r2SCAN+rVV10//rev-vdW-DF2 run on the reaction Ti(CH3)CpCl2* → TiCpCl2* + CH3* on Al-terminated Al3Ti(110) (remark: the same calculation in rev-vdW-DF2 missed its lab check; the barrier may be far too high, as the path may not begin at the reactant's lowest pose; only an estimate, as no saddle converged) finished: activation barrier from the adsorbed reactant = 0.45 eV
HSE06 run on anatase TiO2 (space group I41/amd), Re on Ti's site finished: distance from the Re atom to its nearest neighbour, O (charge 0) = 1.98 Å, displacement of the Re atom from the lattice site (charge 0) = 0.01 Å
PBEsol + Landauer transport run on Cu at the symmetric Σ9 (114)[1-10] tilt GB in Mo (bcc), substituting for Mo, 1.19 solute atoms per nm² (remark: the same calculation in r2SCAN missed its lab check on pure metals' clean boundaries; may not be converged) finished: specific resistance added to the clean boundary's = -0.017 fΩ m², specific resistance = 0.822 fΩ m², mean electron reflection probability = 51.1 %, Landauer conductance per area = 0.6214 ×10¹⁵ S/m²
transition-state theory on r2SCAN+rVV10 run on amorphous WO₃ surface bearing 4.1 OH groups per square nanometer, a model of the native oxide on W metal, MoO2Cl2 adsorbed on a full inhibitor layer of bis(dimethylamino)dimethylsilane (bound by SiMe2(NMe2)2 + 2 H* → SiC4H13N* + C2H7N; 2.0 per nm²), 1.46 nm² cell, gas at 10 Pa (remark: not checked against measurements; one patch of a glass that a learned potential made; other bonds change too; with estimated vibrations) finished: log10 of the equilibrium fractional coverage by the intact molecule, ignoring reactions (400 °C) = -7.3
LAK on r2SCAN geometries run on low-density a-InGaZnO₄ model with ρ = 5.24 g·cm⁻³, O atom (bonded to 2 Ga and 1 Zn; 3.21 Å from the defect) at interstitial H (charge -1; as H on metal; nearest metals Ga at 1.6 Å, Zn at 1.8 Å, Ga at 3.0 Å, Zn at 3.2 Å and Ga at 3.3 Å) (remark: such values missed their lab check; a learned potential made the glass; usually not the lowest form at this charge) finished: quadrupole coupling C_Q of ¹⁷O = 5.00 MHz
transition-state theory with Eckart tunneling on PW6B95-D3(BJ)//ωB97X-D3(BJ) run on the gas-phase reaction WF6 + SiH3OH → W(OSiH3)F5 + HF, second reactant: a molecular model of a lone silanol, in its smallest model; surface modeled: silica (remark: not checked against measurements) finished: log10 of the rate constant in cm³ molecule⁻¹ s⁻¹ (100 °C, high-pressure limit) = -22.5, log10 of the rate constant in cm³ molecule⁻¹ s⁻¹ (200 °C, high-pressure limit) = -20.8, log10 of the rate constant in cm³ molecule⁻¹ s⁻¹ (300 °C, high-pressure limit) = -19.7, log10 of the rate constant in cm³ molecule⁻¹ s⁻¹ (400 °C, high-pressure limit) = -18.9
PBE0-D3(BJ) run on gaseous chd, chd: 1,3-cyclohexadiene finished: shortest C-H distance = 1.080 Å, longest C-H distance = 1.10 Å, shortest C-C distance = 1.330 Å, longest C-C distance = 1.52 Å
r2SCAN run on Rh (space group Fm-3m), free-standing 0.66 nm thick (111) film, 3 atomic layers (remark: this method missed its lab check on elements' work functions) finished: work function = 5.02 eV